Calculated properties

Q: What does r2SCAN ΔSCF on r2SCAN+rVV10 geometries give for a surface Ir atom (bonded to 9 Ir, and to Ti of the adsorbate; 0.1 Å above the adsorbate-free surface's top heavy atom; one of 3 alike) beside the adsorbed product of the step TiCl3* → TiCl2* + Cl* (earlier: TiCl4 dissociates at its bond to Cl) on bare Ir(111) surface (at a coverage of 0.98/nm²) (remark: its lab check passed, but had no case like this; the product may have lower forms)?
A: The Ir 4f7/2 BE (vs. E_F, one-point calibration to experiment) is 60.49 eV, the ΔBE(Ir 4f7/2) vs. the substrate peak is -0.32 eV, the initial-state contribution to the Ir 4f7/2 core-level shift relative to the substrate peak is -0.48 eV and the final-state (screening) contribution to the Ir 4f7/2 binding energy shift from the substrate line is 0.16 eV.